First-principles data

## hexagonal InTa3S6 in P-62m, no. 189
r²SCAN results
ρ_calc: 6.19 g/cc
signed distance to the hull of all other phases (positive above): 7 meV per atom
cohesive energy per atom: 5.54 eV/atom
DOS(EF): 0.43 per eV per atom

## trigonal Mg4GeBiI in P-3m1, no. 164
r2SCAN+rVV10 results
ρ_calc: 4.48 g/cc
signed distance to the hull of all other phases (positive above): 27 meV per atom
cohesive energy per atom: 2.68 eV/atom

## rhombohedral Li3Y4AgSe2S6 in R-3m, no. 166
r²SCAN results
ρ_calc: 4.04 g/cc
signed distance to the hull of all other phases (positive above): 22 meV per atom
cohesive energy per atom: 4.86 eV/atom

## trigonal ordered Cs1.5K0.5TeO3 in P-3m1, no. 164
r2SCAN+rVV10 results
ρ_calc: 4.54 g/cc
signed distance to the hull of all other phases (positive above): -3 meV per atom
cohesive energy per atom: 3.78 eV/atom

## Y4N2Te3 in C2/m
r²SCAN results
ρ_calc: 5.37 g/cc
signed distance to the hull of all other phases (positive above): 39 meV per atom
cohesive energy per atom: 5.44 eV/atom

## Zn2SiO4 in R-3
r²SCAN results
ρ_calc: 4.26 g/cc
signed distance to the hull of all other phases (positive above): -33 meV per atom
cohesive energy per atom: 4.97 eV/atom
lab value: density = 4 g/cm³ (willemite)

## trigonal BaRuO3 (barium ruthenate) in P321, no. 150
r²SCAN results
ρ_calc: 6.49 g/cc
signed distance to the hull of all other phases (positive above): 20 meV per atom
cohesive energy per atom: 5.40 eV/atom

## hexagonal Tl2S (thallium(I) sulfide) in P63/mmc, no. 194
r²SCAN results
ρ_calc: 7.69 g/cc
signed distance to the hull of all other phases (positive above): 10 meV per atom
cohesive energy per atom: 2.80 eV/atom
lab value: Tl2S (R-3): density = 8 g/cm³ (288 to 298 K), cohesive energy = 2.52 eV per atom (heats of formation)

## monoclinic Sc2ZrNi2 in C2/m, no. 12
r²SCAN results
ρ_calc: 5.44 g/cc
signed distance to the hull of all other phases (positive above): 36 meV per atom
cohesive energy per atom: 4.97 eV/atom
DOS(EF): 0.80 per eV per atom

## NaYOs3Si3 in P4/nmm
r²SCAN results
ρ_calc: 9.00 g/cc
signed distance to the hull of all other phases (positive above): 190 meV per atom
cohesive energy per atom: 5.84 eV/atom
DOS(EF): 0.46 per eV per atom

## Co2NiPt3 in C2/m
r²SCAN results
ρ_calc: 15.69 g/cc
signed distance to the hull of all other phases (positive above): 49 meV per atom
cohesive energy per atom: 5.28 eV/atom
DOS(EF): 0.65 per eV per atom

## orthorhombic Y3Ni2Sn3 in Cmcm, no. 63
r²SCAN results
ρ_calc: 6.96 g/cc
signed distance to the hull of all other phases (positive above): 2 meV per atom
cohesive energy per atom: 4.67 eV/atom
DOS(EF): 0.37 per eV per atom

## tetragonal Sr3TiO5 in P4/mmm, no. 123
r²SCAN results
ρ_calc: 4.94 g/cc
cohesive energy per atom: 5.94 eV/atom

## As4SeS2 in Pnma
r2SCAN+rVV10 results
ρ_calc: 3.91 g/cc
signed distance to the hull of all other phases (positive above): 20 meV per atom
cohesive energy per atom: 3.12 eV/atom

## triclinic N2S4O2 in P-1, no. 2
r2SCAN+rVV10 results
ρ_calc: 2.16 g/cc
signed distance to the hull of all other phases (positive above): 298 meV per atom
cohesive energy per atom: 3.56 eV/atom

## cubic ScWMn2 in Fm-3m, no. 225
GGA-PBEsol results
ρ_calc: 10.35 g/cc
signed distance to the hull of all other phases (positive above): 119 meV per atom
DOS(EF): 0.81 per eV per atom